{"compound": "hydroxylated wz-ZnO(0001) (5.6 μ-OH nm⁻²)", "system": "P atom (bonded to 3 H, and to Zn of the surface) of intact adsorbed PH3, coverage 0.92 × 10¹⁴ cm⁻²", "method": "r2SCAN+rVV10", "remark": "the slab has an unscreened polarization field; a bond of the surface opens", "minimum P–H bond length [Å]": 1.41, "largest bonded P–H distance [Å]": 1.43, "bond length between adsorbate P and surface Zn [Å]": 2.44, "vertical offset Δz from the highest non-H atom of the pre-adsorption surface [Å]": 1.1}
{"compound": "amorphous gallium zinc oxide with an atomic Ga:Zn ratio of 1:2", "system": "O atom (bonded to 2 Ga and 1 Zn; 2.56 Å from the defect) at interstitial H (charge -1; as H on metal; nearest metals Zn at 1.6 Å, Ga at 2.9 Å, Zn at 3.0 Å, Zn at 3.2 Å and Ga at 3.4 Å)", "method": "HSE06 on r2SCAN geometries", "remark": "such values missed their lab check; a learned potential made the glass; usually not the lowest form at this charge", "¹⁷O quadrupole coupling constant (C_Q) [MHz]": 5.67}